First-principles data

Formula & Space group & Case & Functional & Specific surface energy [J m⁻²] \\
\hline
tetragonal AlFe$_2$Si & P4/mmm & (110) surface plane, thickness t = 3.9 Å & GGA-PBEsol & 2.3 \\